Q: What does r2SCAN meta-GGA give for C on O's site with added H near the interface of amorphous Al2O3 on β-Ga2O3(-201) (0.8 Å into the β-Ga2O3 from interface 1) (remark: one site in one model; a metastable level in HSE06; the same calculation in HSE06 missed its lab check)?
A: The E(0/-1) − EV(β-Ga2O3) is 1.52 eV.